compound & symmetry & method & remark & enthalpy of mixing ΔH_mix from the F4̄3m end members TaRuCu₄ and TaRuPt₄ [meV atom⁻¹] \\
\hline
CuPt₃RuTa & #160 & PBEsol & doubtful: the cell and its end members may not have kept one structure & -88.1 \\
Cu₂Pt₂RuTa & #44 & HSE03 & doubtful: it includes the strain energy of another functional's geometry & -81.64 \\